DFT results

crystal & space group & system & method & remark & result \\
\hline
UTcC2 & Pnma & N substituting for C (next to 2 Tc and 4 U), 12.5% N & r2SCAN+SOC & - & near-Fermi-level density of states (DOS, window half-width ≈ 0.4 eV) 1.157 states/eV per atom \\
Ga6Fe6Y & Immm & neutral Y-on-Fe antisite defect (Y(Fe)) (site 2 of 2), 26-atom cell & r2SCAN & - & near-Fermi-level density of states (DOS, window half-width ≈ 0.4 eV) 0.502 states/eV per atom; near-EF spin polarization -18.96 %; total spin magnetic moment of the cell 23 μB; max. atomic spin moment ms 2.512 μB \\
RuTi3Zr2N6 & C2/m & C dopant on a N site (C(N)) (site 1 of 2), 16.7% C & SCAN & - & near-Fermi-level density of states (DOS, window half-width ≈ 0.4 eV) 0.512 states/eV per atom \\
SnAu2BaSb & I-4m2 & neutral vacant Sn site (Va(Sn)), 25-atom cell & PBEsol & - & near-Fermi-level density of states (DOS, window half-width ≈ 0.4 eV) 0.397 states/eV per atom \\
AlGaNP & P-4m2 & - & PBEsol & - & near-Fermi-level density of states (DOS, window half-width ≈ 0.4 eV) 0.107 states/eV per atom \\
B2 PdAl & Pm-3m & Cd substituting for Al, 1 in 16 & r2SCAN & - & near-Fermi-level density of states (DOS, window half-width ≈ 0.4 eV) 0.313 states/eV per atom \\
La2Mn3RhP4 & P-4m2 & Cu substituting for Mn (site 3 of 3), 1 in 9 & r2SCAN+rVV10 & doubtful: the cells may be in different spin or electronic states, so their differences needn't come from the stated change & near-Fermi-level density of states (DOS, window half-width ≈ 0.4 eV) 0.598 states/eV per atom; total spin magnetic moment of the cell 28.54 μB \\
WIrO5 & Amm2 & neutral W-on-Ir antisite defect (W(Ir)), 28-atom cell & MS0 & - & near-Fermi-level density of states (DOS, window half-width ≈ 0.4 eV) 0.309 states/eV per atom \\
W2Nb2Ge3Si5 & Pmm2 & - & WC & - & near-Fermi-level density of states (DOS, window half-width ≈ 0.4 eV) 0.277 states/eV per atom \\
CaHfNi2 & P4/mmm & Cd substituting for Ca, 25% Cd & optPBE-vdW & - & near-Fermi-level density of states (DOS, window half-width ≈ 0.4 eV) 0.620 states/eV per atom \\
WV3Ta2 & R-3m & neutral interstitial O (O(i)), 24-atom cell & PBEsol & doubtful: the average over energy may be far from the value at the Fermi level itself, and can even change the other way & near-Fermi-level density of states (DOS, window half-width ≈ 0.4 eV) 0.645 states/eV per atom \\
GaPtCa & P-6m2 & neutral Pt-on-Ga antisite defect (Pt(Ga)), 36-atom cell & r2SCAN-L & - & near-Fermi-level density of states (DOS, window half-width ≈ 0.4 eV) 0.525 states/eV per atom \\